Simulation summary

r2SCAN+D3(BJ)-ATM gives KLu2NbO6 (R3) a mean electronic dielectric constant ε∞ of 3.934, a zero-frequency electronic refractive index (directional average) of 1.984 and a birefringence Δn (ne − no) of -0.054.
DFT (r2SCAN) predicts that GaCu8 (#139) has a density of states within about 0.2 eV of the Fermi energy of 0.292 states/eV per atom.
DFT (r2SCAN) predicts that Ge4CuSSe4 (R3m) (remark: doubtful: it relaxed to a cell whose proportions differ from the given one's by over 8%; without LO-TO splitting) has a highest phonon wavenumber at q = 0 (without LO–TO splitting) of 340 cm⁻¹.
mBEEF gives CdPbSSe (P-6m2) a V/N of 25 A^3/atom.
hybrid DFT (HSE06) gives ZrSn (Cmcm) (remark: doubtful) a Fermi-surface average of vF of 4.095 10⁵ m/s.
In the lab, Be (P63/mmc) shows a band gap of 0 eV (a metal, no gap). MN12-SX gives Be (P63/mmc) a calculated VBM–CBM gap of 0.0 eV.
PET-OMAD-S (machine-learned potential) predicts that ZnMg3SeTe3 (#8) has a lowest optical-branch frequency at the BZ center (negative for an imaginary mode) of 33.31 cm⁻¹.
MACE-MPA-0 (machine-learned potential) predicts that Pt6ZrSi4 (#187) has a bulk modulus B0 of 193 GPa.
PET-OMat-S (machine-learned potential) predicts that LiBC (P-6m2) has a lowest optical-branch frequency at the BZ center (negative for an imaginary mode) of 331.4 cm⁻¹.
DFT-LDA predicts that Mo2VN3 (#155) has a polycrystalline longitudinal elastic wave velocity vl of 9.126 km/s, a shear sound speed (polycrystalline) of 5.276 km/s and a Debye temperature derived from elastic moduli of 831.2 K.
r2SCANh predicts that Ca3Al2GaSi2NbO14 (#5) (remark: doubtful: it includes the strain energy of another functional's geometry) has an energy relative to the composition-weighted average of Ca3Al3Si2NbO14 and Ca3Ga3Si2NbO14 in their P321 forms of 0.403 meV per atom.
TASK predicts that InTlSe2 (R3m) has a density of states within about 0.2 eV of the Fermi energy of 0.097 states/eV per atom.
r2SCAN+rVV10 gives TiHfN2O (#107) a formation enthalpy of -2.4 eV per atom.
DFT (r2SCAN) predicts that Ca2SeTe (P-6m2) has a D_calc of 3.304 g/cm³, an average nearest-neighbor distance of 3.011 Å, a length of lattice vector a of 5.215 Å, a cell length c of 6.117 Å and a mean distance d_avg of the 4 nearest atoms from the Ca site of 3.023 Å.
RPA@r2SCAN predicts that AlInSrGe2 (#156) has a formation enthalpy of -0.4 eV per atom.
hybrid DFT (HSE06) predicts that TbOF (#129) (lattice fixed to that of ErOF) has a net spin moment of 2.0 μ_B/atom.